Simulation summary

At the r²SCAN level, antiperovskite Ca3PbO shows a K_0 of 58 GPa.
According to r²SCAN+U, monoclinic K2NaMnO4 (P2_1/m) has an enthalpy of formation of -1.82 eV per atom.
When BaAg2SnSe4 (orthorhombic, I222) is measured, the band gap is 1.42 eV. At the HSE06 level, orthorhombic BaAg2SnSe4 (Ama2) shows a calculated band gap E_g of 1.55 eV.
At the r²SCAN level, monoclinic In2Si2O7 (P2_1/c) shows a κ_lat along the a axis at 300 K from the phonon Boltzmann equation in r2SCAN of 7.52 W m⁻¹ K⁻¹, a component of the lattice thermal conductivity tensor along b at 300 K (DFT-r2SCAN, BTE) of 6.24 W m⁻¹ K⁻¹, a c-axis κ_lat at 300 K from first-principles Boltzmann transport (r²SCAN) of 6.51 W m⁻¹ K⁻¹, a cutoff MFP giving half of the total lattice thermal conductivity at 300 K by the BTE with the r2SCAN meta-GGA of 48.7 nm, an average lattice thermal conductivity κ_L at 300 K without isotope scattering (Boltzmann transport equation, r2SCAN) of 6.84 W m⁻¹ K⁻¹ and a four-phonon scattering rate of heat-carrying phonons normalized to their total rate at 300 K (Boltzmann equation, r2SCAN functional) of 7.4 %.
In experiments on TiS3 (P21/m), the band gap is 1.3 eV. According to r²SCAN+D4, monoclinic TiS3 (P2_1/m) has a calculated band gap E_g of 0.49 eV.
According to HSE06, orthorhombic ZnAlAsSe (Pmm2) has an enthalpy of formation of -0.70 eV per atom.
At the r²SCAN+rVV10 level, rhombohedral Ho3Mg8 (R-3m) shows a K_0 of 44 GPa.
According to r²SCAN, hexagonal LaRh6SiAs3 (P-6m2) has an enthalpy of formation of -0.87 eV per atom.